Compound & Space group & System & Functional & Result \\
\hline
tetragonal Zr2NiIn8 & P4/mmm & - & r2SCAN & calculated VBM–CBM gap 0.00 eV \\
monoclinic Li3Nb4O8 & P2/m & spin-restricted & PBE & cell volume per atom 10.6 Å^3/atom \\
orthorhombic Ge2ON2 & Cmc21 & - & r2SCAN & mass per unit volume 4.55 g cm⁻³; E_hull (compound itself excluded from the hull) 4 meV per atom; atomisation energy per atom 4.69 eV atom⁻¹ \\
rhombohedral V3Fe2B14 & R-3m & - & r2SCAN & net spin moment 0.00 μB per atom \\
tetragonal AgUF6 & P42/mcm & - & r2SCAN+U & calculated minimum direct band gap 2.44 eV \\
rhombohedral Be6O3N2 & R3m & - & PBE & mass per unit volume 2.80 g cm⁻³; E_hull (compound itself excluded from the hull) 45 meV per atom; atomisation energy per atom 5.77 eV atom⁻¹ \\
rhombohedral CrTi(BO3)2 & R-3 & - & r2SCAN+U & maximum local moment m_max 2.50 Bohr magnetons; volume magnetization μ0M 0.00 T; ferromagnetic stabilization energy relative to the lowest competing magnetic order -1.8 meV per magnetic atom \\
Li3CrN2 & Ibam & - & r2SCAN & E_f -0.63 eV atom⁻¹ \\